Simulation summary

Ca2LaMg3 (P4/mmm), (110)-oriented surface, 11.0 Å thick film | PBEsol | density of states within about 0.2 eV of the Fermi level: 1.085 states/eV per atom
MgHf2Ni2, (100) film, about 7 Å thick (on the ordered crystal's own axes), with Sc for the outermost Hf | r2SCAN | density of states within about 0.2 eV of the Fermi level: 0.704 states/eV per atom
CoFe2Pd3 (P4/mmm), (101)-oriented surface, 10.3 Å thick film | HSE06 | density of states within about 0.2 eV of the Fermi level: 0.346 states/eV per atom | spin polarisation near the Fermi level: -36.06 % | largest spin moment on one atom: 3.528 μB
GeMnSe4 (P2/m), 2D sheet, 1-layer | LDA | density of states within about 0.2 eV of the Fermi level: 0.312 states/eV per atom | spin polarisation near the Fermi level: -23.78 % | largest spin moment on one atom: 2.670 μB
Pt2SrZr (P4/mmm) | r2SCAN+SOC | density of states within about 0.2 eV of the Fermi level: 0.536 states/eV per atom | mean Fermi velocity: 4.892 10⁵ m/s
NiRh2Zn3 (P-3m1), (10-10)-oriented surface, 7.2 Å thick film | BEEF-vdW | density of states within about 0.2 eV of the Fermi level: 0.865 states/eV per atom
NiCuAl3 (R3m), (11-20) surface, 5.5 Å film | LDA (remark: doubtful) | density of states within about 0.2 eV of the Fermi level: 0.437 states/eV per atom
BaSrPdAg (F-43m), (110) surface, 16.2 Å film | MS1 | density of states within about 0.2 eV of the Fermi level: 0.668 states/eV per atom
GeMo3Si5 (Imm2), (010)-oriented surface, 14.4 Å thick film | PBEsol | density of states within about 0.2 eV of the Fermi level: 0.441 states/eV per atom
Ge2IrPd (Pmn21), (100)-oriented surface, 7.3 Å thick film | HISS+SOC | density of states within about 0.2 eV of the Fermi level: 0.340 states/eV per atom
Se2Ta (Cmce), 2D sheet, number of layers: 2 | rev-vdW-DF2 | density of states within about 0.2 eV of the Fermi level: 0.850 states/eV per atom
AgZn4 (Immm), (110)-oriented surface, 9.2 Å thick film | r2SCAN | density of states within about 0.2 eV of the Fermi level: 0.284 states/eV per atom
AuHf4S8 (F-43m), (001)-oriented surface, 15.6 Å thick film | MS-PBEl | density of states within about 0.2 eV of the Fermi level: 0.297 states/eV per atom
BaSr2Zn4 (Immm), (100)-oriented surface, 8.8 Å thick film | HSE06 | density of states within about 0.2 eV of the Fermi level: 0.720 states/eV per atom
IrRh3 (Pmmm), (110)-oriented surface, 10.9 Å thick film | LDA (remark: doubtful) | density of states within about 0.2 eV of the Fermi level: 1.378 states/eV per atom
AgTi2 (I4/mmm), (101)-oriented surface, 5.6 Å thick film | HSE06 | density of states within about 0.2 eV of the Fermi level: 0.717 states/eV per atom